crystal & space group & theory & result \\
\hline
BaBiTaO6 & P-31c, trigonal & r2SCAN meta-GGA & in-plane electron effective mass m*_ab 0.45 mₑ; m_e* along c 7.1 mₑ \\
BaPt2S3 & P41212, tetragonal & r2SCAN meta-GGA & in-plane electron effective mass m*_ab 1.2 mₑ; m_e* along c 0.72 mₑ \\
krautite MnHAsO4·H2O & - & r2SCAN+U+rVV10 & effective electron mass at 8° to the a* axis 0.44 mₑ; electron effective mass in a direction tilted 8 degrees from the c axis 0.49 mₑ; m_e*[010] 0.51 mₑ \\
Tl4Ru2OCl10 & I4/mmm, tetragonal & r2SCAN+rVV10 & in-plane electron effective mass m*_ab 16 mₑ; m_e* along c 17 mₑ \\